Simulation summary

Formula	Symmetry	Functional	E_form [eV/atom]	expt.
InO(OH)	Pmn2₁	HSE06+D3	-1.50	-
Hf₄ZrN₄	I4/m	r2SCAN	-1.75	-
Nb₂Te₄O₁₃	P1̄	r2SCAN	-1.75	-
Zr₄AlN₂	Cmcm	r2SCAN	-1.29	-
LiThIr4	F-43m	r2SCAN	-0.59	-
Ag6GeO4(SO4)	I41/amd	r2SCAN	-0.86	-
Ag₂GeO₃	P2₁2₁2₁	r2SCAN	-0.98	-
LaAsO₄	I4₁/amd	r2SCAN+rVV10	-2.64	LaAsO4 (P21/c): formation enthalpy = -1556.9 kJ/mol, or -2.6894 eV/atom (298 K)
Mn₇F₁₆	C2/m	r2SCAN+U	-2.88	-
Sc₂RhGa	Fm3̄m	r2SCAN	-0.82	-
hafnon (HfSiO₄)	-	r2SCANh	-3.48	formation enthalpy = -2050.6 kJ/mol (hafnon (zircon structure), 298 K, drop solution calorimetry)
ThRhCd₂	Fm3̄m	r2SCAN	-0.08	-
ordered Hg₀.₅Cd₀.₅Te₀.₅S₀.₅	I2₁2₁2₁	r2SCAN+rVV10	-0.40	-
InGeTe₃	P3̄1m	r2SCAN	-0.28	-
Zn₂SnO₄	R3̄	HSE06	-1.48	-
LaYO₃	P3m1	r2SCAN	-3.72	-